DFT results

According to GGA-PBEsol, a Te_C center in cubic carbon (#227) (off-site Te, q = -1, total spin moment 1 μ_B) (remark: from a small supercell, whose images affect the defect strongly) has a Te self-force constant along the softest principal axis of 34.3 eV/Å², an on-site force constant of Te along the intermediate principal axis of 43.4 eV/Å² and a Te self-force constant along the stiffest principal axis of 55.1 eV/Å².
According to HISS, a Si dangling bond (backed by three Si, a centre of the Pb family) near the interface of SiO2 on (110) silicon (0.8 Å into the Si from interface 2, total charge 0, reaction: Si• + H2 → Si-H + H) (remark: one path at one site in one model; the released atom ends up bonded, not free; the same calculation in HSE06 missed its lab check) has an IS energy referenced to the separated reactants, neutral dangling bond and gas-phase H2 of 0.20 eV, a transition-state energy relative to the isolated neutral dangling bond and gas-phase H2 of 1.38 eV, a formation energy of the final state from the neutral dangling bond and gas-phase H2 of 0.94 eV and a reaction energy for infinitely separated reactants and products of 1.15 eV.
At the ωB97M-V//r2SCAN+rVV10 level, the reaction O-H* + HfCp(OMe)3 → O-Hf(OMe)3* + CpH (HfCp(OMe)3 = (cyclopentadienyl)trimethoxohafnium) on methylated amorphous SiO2 with 2.8 × 10¹⁴ Si-CH3/cm² and 1.4 × 10¹⁴ OH/cm² (SiOCH model) (simulation cell cross-section 1.45 nm²) (remark: r2SCAN+rVV10 missed its lab check on barriers; one patch of a glass that a learned potential made; the slab may have a lower form) shows an activation barrier from the adsorbed state of 1.24 eV and a ΔE‡ relative to the separated reactants of 0.00 eV.
According to RPBE//r2SCAN+rVV10, a full inhibitor layer of chlorotrimethylsilane (bound by SiMe3Cl → SiC3H9* + Cl*) on clean W(110) (in-plane cell area 1.48 nm², areal density of 2.0 molecules/nm²) (remark: r2SCAN+rVV10 missed its lab check on layers' densities and losses; its electronic state is in doubt) has a total reaction energy of the layer divided by its number of molecules of -0.34 eV and a reaction energy for returning the most weakly bound molecule to the layer of -0.01 eV.
According to RPBE//rev-vdW-DF2, the reaction Mo(C6H6)2* + O* → Mo(cyclo[CCHCHCHCHCH])(C6H6)* + OH* on Mo(110) precovered with 9.1 O per nm² (1.75 nm² cell) (remark: the barrier may be far too high, as the path may not begin at the reactant's lowest pose; the clean surface's cell may differ in width) has a coverage-induced shift of the transition-state energy from its clean-surface value, both relative to the gas phase of 1.28 eV.
At the HSE level, N on O's site in InGaZnO4 (P2/m) (Ga and Zn ordered in rows, charge 0, spin 1/2, on the O site with 2 Ga and 2 Zn at a mean 2.03 Å, about Cs symmetry) shows a total spin population on the Ga atoms of -0.01 electrons, a total spin population on the In atoms of 0.00 electrons, a total spin population on the N atoms of 0.84 electrons, a total spin population on the O atoms of 0.15 electrons and a total spin population on the Zn atoms of 0.02 electrons.
According to r²SCAN, a stack of HfO2/SiO2 on Si(001) (model 2) (interface 2, the first interface of SiO2 with HfO2) (remark: one small model of the interface; the same calculation in HSE06 missed its lab check) has an E_V(a-SiO2) − E_V(a-HfO2) of -0.48 eV and a ΔE_C = E_C(a-HfO2) − E_C(a-SiO2) of -1.44 eV.
At the DD-RSH-CAM + a hydrogenic model with r2SCAN's band mass level, Sc on W's site in 2H-WS2 (P63/mmc) (remark: less sure for a partly filled d or f shell; this method missed its lab check) shows a (1-/0) thermodynamic transition level above the valence band edge of 0.09 eV and a (1-/0) thermodynamic transition level below the conduction band edge of 1.52 eV.